Computed values

[HSE06] wurtzite AlN, yttrium replacing aluminum neighboring an aluminum vacancy (YAl–VAl), charge 0, spin 3/2, about Cs symmetry, nucleus: N with 3 Al at 1.87 to 1.90 Å and 1 Y at 2.61 Å, 3.46 Å from the atom with the most spin: smallest-magnitude principal value of the ¹⁴N hyperfine tensor = 2.22 MHz, ¹⁴N A-tensor eigenvalue of intermediate magnitude = 2.38 MHz, largest-magnitude principal value of the ¹⁴N hyperfine tensor = 11.6 MHz, core contribution to A_iso(¹⁴N) = -3.18 MHz
[harmonic transition-state theory on optB88-vdW//rev-vdW-DF2] reaction Rh(Me-amd)(CO)2* → Rh(CH3NC(CH3)NCH2)(CO)2* + H* on Rh(111) precovered with 1.9 Me-amd per nm², 1.57 nm² cell, Me-amd: N,N'-dimethylacetamidinate (remark: the same calculation in rev-vdW-DF2 missed its lab check on clean surfaces' barriers; may be too fast, as any rise to the separated fragments isn't counted): lg(k_fwd/s⁻¹) at 200 °C = 4.0, lg(k_fwd/s⁻¹) at 300 °C = 5.2, lg(k_fwd/s⁻¹) at 400 °C = 6.1, base-10 logarithm of the reaction probability per incident gas molecule at 300 °C, if not blocked by the layer = 0.0
[HSE06] 3C-SiC (No. 216), cobalt replacing silicon (CoSi), 3C polytype, charge 0, spin 1/2, about Cs symmetry, nucleus: Si with 4 C at 1.88 to 1.90 Å, 3.08 Å from the atom with the most spin, mean of 2 alike, the lower in isotropic coupling's size of 2 such: local spin population from Voronoi analysis = -0.001 electrons, s-orbital spin population in the atom's PAW sphere = 0.001 electrons, integrated p spin density inside the atomic PAW sphere = 0.001 electrons, d-projected spin magnetization within the atom's PAW sphere = -0.003 electrons
[dielectric-dependent r2SCAN hybrid on r2SCAN geometries] GaP (F-43m), Ni on Ga's site at the perfect screw dislocation, Burgers vector 1/2⟨110⟩, line along ⟨110⟩, core structure: glide set, reconstructed with a double period, one defect per 15.4 Å of line (remark: the same calculation in r2SCAN missed its lab check in Si): defect–dislocation binding energy for q = -1, positive for attraction = 0.44 eV
[PBEsol on HSE06 geometries] rutile (TiO2), molybdenum replacing titanium (MoTi), charge 0, spin 1, about C2h symmetry, nucleus: O with 2 Ti at 1.96 to 1.97 Å and 1 Mo at 1.99 Å, 1.99 Å from the atom with the most spin, mean of 2 alike: isotropic hyperfine interaction with the oxygen-17 nucleus = 2.68 MHz, anisotropic ¹⁷O hyperfine coupling constant b (A∥ = a + 2b) = -1.46 MHz, oxygen-17 quadrupole coupling constant (QCC) = 1.18 MHz, local spin population from Voronoi analysis = 0.027 electrons
[PW6B95-D3(BJ)//ωB97X-D3(BJ)] ligand-exchange reaction (COD)Pt(CH3)2 + SiH2I2 → (COD)Pt(CH3)I + SiH2ICH3 in the gas phase, cod: 1,5-cyclooctadiene (remark: not checked against measurements; part of the path wasn't followed, so the barrier may be higher): H(TS) − ΣH(isolated starting reactants) at 298 K for step 1 of 2 on the singlet path = 69.2 kJ/mol
[r2SCAN molecular dynamics] initially bare Si(111), with adatoms and rest atoms (2×2), then modified (added H: 1.3 per nm²), recoil ejection of SiH from the surface, SiH with 3 Si-Si bonds to the surface given 9.114 eV of translational energy straight out along the normal, its Si starting 1.49 Å under the highest atom, single run in a 1.54 nm² cell at 0 K: Δz of SiH at 7.05 fs = 0.54 Å, Δz of SiH at 14.73 fs = 1.06 Å, Δz of SiH at 23.81 fs = 1.55 Å, Δz of SiH at 35.09 fs = 2.02 Å, Δz of SiH at 50.49 fs = 2.54 Å, Δz of SiH at 70.29 fs = 3.04 Å
[r2SCAN] O atom in an interstitial position near the boundary between orthorhombic Hf0.5Zr0.5O2(100) and amorphous SiO2, d = 1.2 Å into a-SiO2 (interface 1), coordination 1 O + 1 Si for charge +2 and 1 Hf + 1 Si for charge -2 (remark: one site in one model; shallow levels aren't counted; includes a wider rearrangement of the stack; the defect moves or rebonds away from this site; its depth differs with its charge): preferred charge state with EF at the top of the valence band of orthorhombic Hf0.5Zr0.5O2 = 1 e, stable charge q for EF at the CBM of orthorhombic Hf0.5Zr0.5O2 = -2 e
[PBE0-D3(BJ) on r2SCAN+rVV10 geometries] amorphous hydrogenated carbon (a-C:H) containing 36 at.% hydrogen (C96H54 model), reaction C-C + HBr → C-Br + H-C of one molecule with one C-C bond, at one representative 1.58 Å bond, attacked C coordinated to 2 H and 2 C, leaving C coordinated to 1 H and 3 C at 101°, 106° and 113° to that bond (remark: the same calculation in r2SCAN+rVV10 missed its lab check on reaction energies; the glass is a bond-switching model): reaction energy relative to the gas-phase molecule and the pristine glass (negative = exothermic) = -0.08 eV
[r2SCAN+rVV10] NO on alpha-cristobalite SiO2(101) bearing 4.9 surface Si-CH3 groups per nm², molecular adsorption, coverage 0.61 nm⁻² (remark: at best metastable, as a reacted form is lower in r2SCAN+rVV10): sum of the net atomic Bader charges over the adsorbate = -0.01 e, vacuum energy level shift on adsorption = 0.00 eV, size of the Hirshfeld-partitioned spin moment on the adsorbed species = 0.97 Bohr magnetons
[PBEsol with a finer k-mesh on r2SCAN+rVV10 geometries] shorted thin-film capacitor of wurtzite-structured Al0.67Sc0.33N(0001) with Ti-terminated TiN(111) as top and bottom electrodes, 8 cation planes thick, ordered alloy with zigzag chains of the rarer cation, rock-salt TiN strained to fit the film, abrupt single-domain model, polarized from bottom to top, with one N vacancy in the outermost layer at the top interface, one per 55 Å², neutral cell (remark: not checked against measurements; the electrode is strained by up to 5.6%): uncorrected vacancy formation energy referenced to N2 at 0 K = 2.91 eV
[r2SCAN] bixbyite In2O3 (Ia-3), Mn on In's site, on the In site with 6 O neighbours at a mean 2.19 Å, net spin 3 μB at charge +1 and 4 μB at charge 0, in a metastable form at charge +1 (remark: from an extrapolated curve; such barriers missed their lab check, and real ones can be far lower): ΔEb for electron capture, q = +1 (classical, from potential energy curves along the configuration coordinate) = 0.20 eV, Marcus barrier height for electron trapping at the defect with charge +1 = 0.18 eV
[r2SCAN] amorphous VN (remark: not checked against measurements; a learned potential made the glass): density = 5.51 g/cm³, rough bulk modulus = 230 GPa
[r2SCAN with a full core hole] In-Ga-Zn oxide (amorphous, 5:1:3 metal atomic ratio), O atom (of a hydroxyl; neighbours In at 2.12 Å (which has 5 O), In at 2.25 Å (6 O), In at 2.44 Å (6 O); H at 1.042 Å; 1.04 Å from the defect) at interstitial H (charge +1; as a hydroxyl; nearest metals In at 2.6 Å, In at 2.6 Å, In at 2.7 Å, In at 2.7 Å and In at 2.8 Å), convolved with a 1 eV broadening function, energies calibrated on the observed peak of ZnO (remark: not checked against measurements; a learned potential made the glass): O K-edge absorption cross section at the 1st of 4 peaks = 0.79 Mb, maximum cross-section σ_max of O K-edge absorption peak 2 of 4 = 0.79 Mb, oxygen K-edge X-ray absorption cross section at peak 3 of 4 = 1.35 Mb, O K-edge absorption cross section at the 4th of 4 peaks = 0.41 Mb
[HSE06 on r2SCAN geometries] amorphous indium gallium oxide with an atomic In:Ga ratio of 1:1, H atom (neighbours In at 1.75 Å (which has 4 O), In at 1.93 Å (5 O); nearest O at 2.33 and 2.71 Å) at an O vacancy with one H 3.4 Å away (charge -1; as H on metal; the missing O was bonded to 3 In and 1 Ga; the metals nearest to the vacant site are In at 1.5 Å, In at 2.0 Å, Ga at 2.2 Å, In at 3.3 Å and Ga at 3.6 Å) (remark: such values missed their lab check, which had only other elements; a learned potential made the glass; metals trap two of the electrons, and in HSE06 such forms are almost never as stable as charge +1): C_Q (e²qQ/h) of ²H = 0.086 MHz, ηQ = 0.08
[r2SCAN] wurtzite GaN (No. 186), calcium replacing gallium neighboring silicon replacing gallium (CaGa–SiGa), total spin moment of 1 μB in the +1 charge state and 0 μB in the 0 charge state (remark: one charge would lose its carrier to a band): configuration coordinate displacement ΔQ for the +1/0 transition = 0.94 amu^½ Å, maximum ionic displacement between the +1 and 0 charge states = 0.08 Å
[RPBE//r2SCAN+rVV10] amorphous-state HfF4, reaction Hf* + 4 F* + 4 Ga(NMe2)3(g) → Hf vacancy + Hf(NMe2)4(g) + 4 GaF(NMe2)2(g) at a top Hf atom (originally bonded to 6 F), cell area 1.39 nm² (remark: r2SCAN+rVV10 missed its lab check on which materials etch; one site of one small amorphous model): overall reaction energy per removed atom = 2.28 eV
[RPBE on rescaled r2SCAN geometries] Cu (No. 225), pair of substitutional Zn and F atoms on the Cu sublattice, supercell of 108 sites, pair distance 2.64 Å, ideal sites 2.53 Å apart, 2 shared host neighbours (remark: the same calculation in r2SCAN missed its lab check on indium's pairs in Cu and Ag): E_bind (> 0 attractive, < 0 repulsive) = 0.091 eV
[r2SCAN+rVV10] β-Si3N4(0001) slab covered with 6.0 Cl/nm² and 6.0 NH/nm², etch step (*N)SiCl3 + Cl2(g) → *NCl + SiCl4(g) (Cl2 breaking the last Si-N back bond; once the site has reacted with 2 HCl), in-plane cell area of 1.50 nm² (remark: includes the strain of a crowded layer): zero-point energy correction to the barrier relative to the adsorbed reactant = -0.02 eV, ΔE_ZPE of the transition state vs. separated reactants = -0.01 eV, ΔE_ZPE of adsorption into the pre-reaction state = 0.01 eV, ZPE correction to the reaction energy (separated reactants → separated products) = 0.01 eV
[a mean-field microkinetic model on rev-vdW-DF2 (worse than guessing on published processes)] thermal ALD cycle Rh(CH2CHCH2)(CO)2 → purge → Al(CH3)3 → purge for RhAl on the Al/Rh-terminated (110) surface of RhAl, doses: 10 Pa for 2 s then 100 Pa for 10 s, with 5 s purges (remark: this model missed its lab check; the model has no sink for the precursor's carbon, so any that stays limits growth; no growth of RhAl, with solid C favoured; that may be false, as this functional puts deposition too far uphill; the co-reactant alone keeps depositing its own metal): net Al loading per cycle at T = 300 °C = 0.0080 atoms/nm²
[optB88-vdW//rev-vdW-DF2] cyclo[CCHCH(O)CHCH] adsorbed on Ir(100) (remark: the same calculation in rev-vdW-DF2 missed its lab check): energy of formation from H2O(g), CH4(g) and H2(g) = 5.01 eV
[rev-vdW-DF2] clean ruthenium (10-10) surface, ordered monolayer of the carboxylic acid C5H10O2 (R-COOH → RCOO* + ½ H2, R = butyl) (remark: this kind of calculation missed its lab check): most favorable packing density by energy per molecule (3.49 or 4.36) = 4.36 molecules/nm²
[transition-state theory with Eckart tunneling on ωB97M-V//ωB97X-D3(BJ)] bimolecular gas-phase exchange WH(O)2Cl + SiH4 → WH2(O)2 + SiH3Cl (remark: not checked against measurements): log10(k∞/cm³ molecule⁻¹ s⁻¹) at 100 °C = -27.4, log10(k∞/cm³ molecule⁻¹ s⁻¹) at 200 °C = -24.5, log10(k∞/cm³ molecule⁻¹ s⁻¹) at 300 °C = -22.5, log10(k∞/cm³ molecule⁻¹ s⁻¹) at 400 °C = -21.1
[ωB97X-D3(BJ)] gas-phase addition Mo((CH3)3CN)2Cl2 + H2 → MoH((CH3)3CNH)((CH3)3CN)Cl2: H···H separation in the product (cleaved bond) = 3.00 Å, Mayer bond index of the former H–H bond in the product = 0.00, r_Mo–H (new bond, product geometry) = 1.68 Å, Mayer bond order (MBO) of the newly formed Mo–H bond in the product = 0.89, r_H–N (new bond, product geometry) = 1.01 Å, Mayer bond order (MBO) of the newly formed H–N bond in the product = 0.96